Calculated properties

r2SCAN run on Rb3MnRh2Sn5O16 in P-1 finished: density = 4.95 g/cm³, energy relative to competing phases = 23 meV atom⁻¹, atomisation energy per atom = 4.61 eV/atom
r2SCAN+rVV10 run on Li2BaGeTe4 in I-42m finished: density = 4.81 g/cm³, energy relative to competing phases = 0 meV atom⁻¹, atomisation energy per atom = 3.46 eV/atom
r2SCAN run on Fe6AlGe in P4/mmm finished: density = 7.44 g/cm³, energy relative to competing phases = 5 meV atom⁻¹, atomisation energy per atom = 4.56 eV/atom, total density of states (TDOS) at E_F = 0.43 per eV per atom
r2SCAN+U run on MnGaSbO6 in P42nm finished: density = 6.16 g/cm³, energy relative to competing phases = 1 meV atom⁻¹
r2SCAN+rVV10 run on LiGaSe2 in P41212 finished: density = 4.07 g/cm³, energy relative to competing phases = 47 meV atom⁻¹, atomisation energy per atom = 3.51 eV/atom [lab value: LiGaSe2 (Pna21): density = 4.24 g/cm³ (single crystal, calculated from X-ray cell)]
r2SCAN run on Ni3Ge2 in Cmcm finished: density = 8.76 g/cm³, energy relative to competing phases = 25 meV atom⁻¹, atomisation energy per atom = 4.59 eV/atom, total density of states (TDOS) at E_F = 0.35 per eV per atom
r2SCAN+rVV10 run on CsNi3In5 in P6/mmm finished: density = 6.41 g/cm³, energy relative to competing phases = 50 meV atom⁻¹, atomisation energy per atom = 3.39 eV/atom, total density of states (TDOS) at E_F = 0.31 per eV per atom
r2SCAN+rVV10 run on Y2O2Te in I4/mmm finished: density = 5.90 g/cm³, energy relative to competing phases = -123 meV atom⁻¹, atomisation energy per atom = 6.66 eV/atom
r2SCAN run on Sc6WN8 in Fm-3m finished: density = 5.29 g/cm³, energy relative to competing phases = 38 meV atom⁻¹, atomisation energy per atom = 6.49 eV/atom
r2SCAN run on CoNi2Pd in P4/mmm finished: density = 9.85 g/cm³, energy relative to competing phases = 71 meV atom⁻¹, atomisation energy per atom = 4.48 eV/atom, total density of states (TDOS) at E_F = 1.28 per eV per atom
r2SCAN run on ordered Mg0.2Zn0.8S in P21 finished: density = 3.79 g/cm³, atomisation energy per atom = 3.31 eV/atom
r2SCAN run on chalcopyrite MgSnAs2 finished: density = 4.40 g/cm³, energy relative to competing phases = -40 meV atom⁻¹, atomisation energy per atom = 3.09 eV/atom
r2SCAN+U run on La23GdCu7AuO48 in P1 finished: density = 6.64 g/cm³, energy relative to competing phases = 10 meV atom⁻¹
r2SCAN+rVV10 run on Na3ErI6 in C2 finished: density = 4.47 g/cm³, energy relative to competing phases = 10 meV atom⁻¹
r2SCAN+rVV10 run on SnNb7S16 in Pmma finished: density = 4.43 g/cm³, energy relative to competing phases = 69 meV atom⁻¹, atomisation energy per atom = 5.24 eV/atom
r2SCAN run on Na3C2As in P-3m1 finished: density = 2.41 g/cm³, energy relative to competing phases = 16 meV atom⁻¹, atomisation energy per atom = 3.91 eV/atom, total density of states (TDOS) at E_F = 0.11 per eV per atom
r2SCAN run on YAl3O6 in C2/c finished: density = 4.14 g/cm³, energy relative to competing phases = 42 meV atom⁻¹, atomisation energy per atom = 6.64 eV/atom
r2SCAN+rVV10 run on YI3 in R-3 finished: density = 4.62 g/cm³, energy relative to competing phases = -213 meV atom⁻¹, atomisation energy per atom = 3.80 eV/atom [lab value: density = 4.62 g/cm³ (trigonal), cohesive energy = 3.46 eV per atom (heats of formation)]
r2SCAN run on Y3IrTe2 in P-3m1 finished: density = 7.06 g/cm³, energy relative to competing phases = 52 meV atom⁻¹, atomisation energy per atom = 5.35 eV/atom, total density of states (TDOS) at E_F = 0.30 per eV per atom
r2SCAN run on Sc2Hf5NbN8 in P4/mmm finished: density = 10.81 g/cm³, energy relative to competing phases = 41 meV atom⁻¹, atomisation energy per atom = 7.20 eV/atom, total density of states (TDOS) at E_F = 0.30 per eV per atom
HSEsol run on K8Ba8Nb7AsS32 in Pm finished: density = 3.35 g/cm³
r2SCAN+rVV10 run on ordered Cd0.25Zn0.75S in R3m finished: density = 4.39 g/cm³, energy relative to competing phases = 24 meV atom⁻¹, atomisation energy per atom = 3.22 eV/atom
r2SCAN+rVV10 run on NdAsSe in P21/m finished: density = 6.84 g/cm³, total density of states (TDOS) at E_F = 0.014 per eV per atom
r2SCAN run on Mg2NCl in R-3m finished: density = 2.92 g/cm³, energy relative to competing phases = 5 meV atom⁻¹, atomisation energy per atom = 3.76 eV/atom